Simulation summary

When B6Nb2Y (No. 191) is calculated with MACE-MPA-0 (machine-learned potential), the formation energy per atom is -0.71 eV per atom.
When Al2GaIn5O12 (No. 1) is calculated with GGA-PBEsol, the formation energy per atom is -2.01 eV per atom.
When Al2B2GaP5 (No. 44) is calculated with r²SCAN, the formation energy per atom is -0.38 eV per atom.
We ran LDA on Al2Cd3GaIr6 (No. 65) (remark: doubtful: it includes the strain energy of another functional's geometry) and found that its formation energy per atom is -0.30 eV per atom.
We ran MACE-MPA-0+D3(BJ) (machine-learned potential) on IrRbTe2 (No. 194) and found that its formation energy per atom is -0.47 eV per atom.
When Ge2Bi2STe4 (R3m) is calculated with r2SCAN+rVV10, the formation energy per atom is -0.14 eV per atom.
When CoLaNiP2 (No. 119) is calculated with PET-OMat-S (machine-learned potential), the formation energy per atom is -0.98 eV per atom.
When La2W4Pb2SiGeC2 (I4mm) is calculated with MACE-MPA-0 (machine-learned potential), the formation energy per atom is -0.13 eV per atom.
When SrTaF7 (P21/m) is calculated with LDA (remark: doubtful: it includes the strain energy of another functional's geometry), the formation energy per atom is -3.77 eV per atom.
We ran PET-MAD-S 1.6+D3(BJ) (machine-learned potential) on Cs3AuI2 (I4/mmm) and found that its formation energy per atom is -1.38 eV per atom.
We ran PET-OMAD-S (machine-learned potential) on N5Nb2Ta2V (No. 156) and found that its formation energy per atom is -1.33 eV per atom.
We ran RPA@r2SCAN on B2FeRu (No. 44) (remark: doubtful: it includes the strain energy of another functional's geometry) and found that its formation energy per atom is -0.16 eV per atom.
We ran PET-OMat-S (machine-learned potential) on Al3PAsSb (C222) and found that its formation energy per atom is -0.37 eV per atom.
When Ca4MgS5 (No. 71) is calculated with GGA-PBEsol, the formation energy per atom is -2.06 eV per atom.
We ran LDA on Au3InSn2 (No. 187) and found that its formation energy per atom is 0.03 eV per atom.
We ran BEEF-vdW on Ba4GeS4Se4Si (No. 6) and found that its formation energy per atom is -1.59 eV per atom.